First-principles data

- monoclinic Al$_{2}$As$_{3}$Ga$_{2}$Sb in No. 5, -2% biaxial strain parallel to (001): HSE06 wavenumber of the lowest-lying optical phonon at the Brillouin zone centre (negative if imaginary) 77.99 1/cm
- tetragonal magnesium cadmium zinc sulfide (MgCdZn$_{2}$S$_{4}$) in No. 111, (001)-plane biaxial strain: +2%, cell clamped out of plane: LDA wavenumber of the lowest-lying optical phonon at the Brillouin zone centre (negative if imaginary) 72.07 1/cm